Simulation summary

Co2PdSn4 in R-3m, +2.25% biaxial strain in the (0001) plane
functional: MACE-MPA-0 (machine-learned potential)
E(ε) − E(0): 8.538 meV per atom
mean in-plane stress σ<sub>∥</sub> (positive = tensile): 3.081 GPa

tetragonal SrC2 in I4/mmm, +1.2% biaxial strain in the (110) plane
functional: SevenNet-l3i5 (machine-learned potential)
E(ε) − E(0): 2.241 meV per atom
mean in-plane stress σ<sub>∥</sub> (positive = tensile): 1.504 GPa